YSI (Pmmn)
functional: r2SCAN+D4
remark: without LO-TO splitting
highest optical phonon frequency at Γ: 314 cm-1

WOBr3 (#71)
functional: r2SCAN+rVV10
ρ: 5.78 g/cm3
signed distance to the hull of all other phases (positive above): -11 meV per atom
cohesive energy E_c: 4.22 eV/atom
observed: WOBr3 (phase not stated): density = 5.87 g/cm³

PtLi2P (#160)
functional: phonons alone in PBEsol, at 300 K
electronic mean free path ℓ at room temperature: 6.5 nm

CdMoZr2 (#123)
functional: DFT (PBEsol)
logarithmic average phonon frequency ω_log: 14.0 meV
London penetration depth λ_L in the clean limit: 55 nm
ξ_0 (clean limit): 188 nm
superconducting gap variation over the Fermi surface: 68 %
λ⟨ω²⟩: 160 meV²
pair-breaking current density in the absence of defects: 17 MA/cm²

Cs2KCoF6 (Fm-3m)
functional: r2SCAN meta-GGA
enthalpy of formation: -2.79 eV/atom

W2VKO9 (#35)
functional: r2SCAN, of the electrons alone, at long wavelengths
index of refraction: 2.257
n_max − n_min: 0.481

InRhK2H6 (#166)
functional: a calculation of effective masses (r2SCAN on HSE06's structure, without spin-orbit coupling)
magnitude of the exchange splitting of the valence band edge: 0.00 eV
larger of mean m_e* and mean m_h* at the r²SCAN level: 0.73 mₑ

ordered Hg0.5Zn0.5I2 (#15)
functional: vdW-DF-cx
magnetic moment per atom: 0.00 μB per atom

ordered ZnSn0.5Ge0.5As2 (#82), start: r²SCAN
functional: G₀W₀@r2SCAN
G0W0-corrected r2SCAN minimum direct band gap: 0.82 eV
E_g,dir − E_g (G0W0 on r2SCAN): 0.00 eV

AgMgLi (#107), wavelength: 350, thickness: 10
functional: PBEsol, for the best-conducting or the mean polarisation
lowest plasmon energy for the most conductive or the average polarisation: 8.34 eV

NaSi2BO6 (#78)
functional: r2SCAN meta-GGA
cell volume per atom: 11.5 Å³/atom

PdPtAl4 (P4/mmm)
functional: r2SCAN meta-GGA
minimum plasma energy over polarizations: 7.90 eV
integrated solar absorptance A_sol of an optically flat surface: 17 %
negative of the ratio of the real to the imaginary part of the permittivity at 633 nm: 4.15
R(633 nm): 90 %
T_vis (daylight, 10 nm thick film): 57 %

Sc2ZrC2 (R-3m)
functional: r2SCAN meta-GGA
enthalpy of formation: -0.74 eV/atom

TeSO5 (#9)
functional: r2SCAN+rVV10
enthalpy of formation: -1.22 eV/atom

InAlTe2 (Pmn21)
functional: r2SCAN+rVV10
enthalpy of formation: -0.36 eV/atom

K2ZnO2 (Ibam)
functional: r2SCAN meta-GGA
magnetic moment per atom: 0.00 μB per atom